First-principles data

formula	system	method	remark	¹⁷O quadrupole coupling constant (C_Q) [MHz]	asymmetry parameter η of the electric field gradient tensor
a-InGaZnO4 (low density, 4.75 g/cc)	O atom (bonded to 2 Ga and 1 Zn; 2.89 Å from the defect) at an O vacancy holding one H (charge -1; as H on metal; the missing O was bonded to 1 In, 2 Ga and 1 Zn; nearest metals Ga at 1.9 Å, Ga at 2.2 Å, In at 2.3 Å, Ga at 2.9 Å and Zn at 3.0 Å)	DFT (r2SCAN)	such values missed their lab check; a learned potential made the glass; metals trap two of the electrons, and in HSE06 such forms are almost never as stable as charge +1	4.80	0.70